| crystal | symmetry | theory | remark | result |
|---|---|---|---|---|
| GeHg2P4Sn | I-4, No. 82 | r2SCAN meta-GGA | - | a-axis lattice constant 5.819 Å; lattice parameter c 11.29 Å; ρ 6.224 g/cm^3; mean nearest-neighbour (NN) spacing 2.421 Å; average distance between P and its 4 nearest neighbours 2.498 Å |
| Nb3W4 | I4/mmm, No. 139 | PET-OMat-S (machine-learned potential) | - | heat of formation -0.03 eV/atom |
| Ca3GaZn2 | P4/mmm, No. 123 | PET-OMAD-S (machine-learned potential) | without LO-TO splitting | highest phonon wavenumber at q = 0 (without LO–TO splitting) 179 cm^-1 |
| W3Ta8Mo | Immm | N12 | - | DOS within ~0.4 eV of E_F 0.954 states/eV per atom |
| As3GaIn3Sb | R3m, No. 160 | DFT-LDA | doubtful: it includes the strain energy of another functional's geometry | heat of formation -0.18 eV/atom |
| AlGa2N3 | I-4m2, No. 119 | GGA-PBEsol | - | min. optical phonon freq. at Γ (imag. as negative) 173.6 cm^-1; κ_l,avg (300 K) 115.2 W/(m·K); phonon thermal conductivity perpendicular to the c-axis at 300 K 131.7 W/(m·K); directionally averaged lattice thermal conductivity at 300 K without isotope scattering 125.9 W/(m·K) |
| TaSe2 | R-3m | rVV10 | without LO-TO splitting | highest phonon wavenumber at q = 0 (without LO–TO splitting) 251 cm^-1 |
| Mg2GeSiN4 | I-4 | MACE-MPA-0+D3(BJ) (machine-learned potential) | - | bulk modulus B 166 GPa |